| formula | space group | system | theory | calculated width of the largest electronic gap close to E_F [eV] | calculated HOMO-LUMO energy gap ΔE_HL [eV] | observed |
|---|---|---|---|---|---|---|
| orthorhombic BaZn2Si2O7 | Cmcm | germanium substituting for silicon (Ge_Si), substitution level 1/4 | HSE06 hybrid DFT | 5.048 | 5.048 | - |
| Bi4Sb2Se4Te5 | P1 | P substituting for Sb (next to 4 Se and 2 Te), 1 in 4 | HLE17 | 0.711 | 0.711 | - |
| Cd6S5Se | P2/m | - | HSE06 hybrid DFT | 0.844 | 0.844 | - |
| RaCa2Sb2 | P-3m1 | - | DFT (PBEsol) | 1.226 | 1.226 | - |
| stannite Cu2CdSnS4 | I-42m | - | DFT (PBEsol) | 0.380 | 0.028 | band gap = 1.39 eV (tetragonal) |
| hexagonal BaCdOPo | P6_3mc | - | DFT (PBEsol) | 0.732 | 0.732 | - |
| Bi3InSb2Te9 | - | neutral Te vacancy (site 7 of 9) in a sheet, 30-atom cell | WC | 0.275 | 0.275 | - |
| tetragonal La2MoO5 | I4/m | niobium substituting for molybdenum (Nb_Mo), substitution level 1/4 | HISS | 1.171 | 0.000 | - |
| In3Ga2Al3As8 | P222 | neutral As vacancy (next to 2 Al, 1 Ga and 1 In), 32-atom cell | HSE06 hybrid DFT | 0.487 | 0.000 | - |
| Ba2Se3S | P1 | neutral Se vacancy (site 2 of 3), 36-atom cell | HSE06 hybrid DFT | 1.955 | 1.955 | - |
| monoclinic ordered CdS0.4Se0.6 | Cm | aluminum substituting for cadmium (Al_Cd) (site 4 of 5), substitution level 1/15 | HSE06 hybrid DFT | 1.206 | 0.000 | - |
| cinnabar-type mercury telluride | - | calcium substituting for mercury (Ca_Hg), 16.7% Ca substitution | MS2 | 1.051 | 1.051 | undoped HgTe (phase not stated): band gap = 0.0 eV (zero-gap material) |
| monoclinic ordered Cs0.5K1.5AuSb | Pm | neutral interstitial potassium (K_i), 32 atoms/cell | HSE06 hybrid DFT | 1.250 | 0.000 | - |
| wurtzite zinc sulfide | - | - | LC-ωPBE | 8.360 | 8.360 | band gap = 3.91 eV (2H, 2 K, gap at Gamma) |
| In2GeSiO7 | Cm | Cd substituting for In, 1 in 6 | r2SCAN+rVV10 | 2.954 | 0.000 | - |
| monoclinic ordered Sn0.25Ge0.75Se0.875Te0.125 | Cm | - | rVV10 | 0.613 | 0.613 | - |
| LiMnPO5 | P-1 | - | DFT (PBEsol) | 0.760 | 0.760 | - |
| monoclinic Zn7S5Te2 | Cm | neutral antisite zinc on the tellurium sublattice (Zn_Te) (site 1 of 2), 28 atoms/cell | HISS | 1.113 | 1.113 | - |
| orthorhombic cadmium stannate | - | - | HSE06 hybrid DFT | 2.070 | 2.070 | - |
| triclinic SiO2 (silica) | P1 | sulfur substituting for oxygen (S_O) (site 8 of 8), substitution level 1/40 | HSE06 hybrid DFT | 6.274 | 6.274 | undoped SiO2 (quartz, P3121): band gap = 9.0 eV (approximate) |
| HgZnSe2 | P-4m2 | - | r2SCAN+D4 | 0.360 | 0.360 | - |
| trigonal SrNiTeO6 | P312 | - | MGGAC | 1.984 | 1.984 | - |
| ordered Mg0.5Zn0.5Sn2O3 | - | atomically thin sheet | HSE06 hybrid DFT | 3.255 | 3.255 | - |
| BaCaSn2O6 | Pmn21 | neutral O vacancy (site 1 of 4), 40-atom cell | HSE06 hybrid DFT | 1.755 | 1.438 | - |